Calculated properties

formula; space group; case; method; average net Bader charge of 2 nitrogen atoms at a distance of 2.8 Å from the defect centre [e]; average net Bader charge of 2 nitrogen atoms at a distance of 3.0 Å from the defect centre [e]; average net Bader charge of 2 aluminum atoms at a distance of 3.1 Å from the defect centre [e]; net Bader charge of one aluminum atom located 3.4 Å from the centre of the defect [e]; average net Bader charge of 2 nitrogen atoms at a distance of 3.8 Å from the defect centre [e]; net Bader charge of one nitrogen atom located 4.6 Å from the centre of the defect [e]
wurtzite AlN; P6_3mc; N–N complex (N_i–N_i), net charge +2 e; DFT-r2SCAN; -2.37; -2.38; 2.40; 2.40; -2.39; -2.40